{"formula": "AgCl(100) slab", "case": "top Ag atom (originally bonded to 4 Cl) carrying 1 TMEDA (TMEDA = tetramethylethylenediamine), surface area of 1.81 nm² per cell", "xc": "r²SCAN+rVV10", "remark": "the whole slab distorted, so it may not be the real surface", "Bader net atomic charge (NAC) of Ag [e]": 0.59, "overall QTAIM (Bader) charge of the ligands [e]": 0.22, "Δz of the Ag atom (positive outward) [Å]": 0.49, "shortest Ag–surface bond length [Å]": 2.58, "number of surface atoms still bonded to the Ag atom": 2}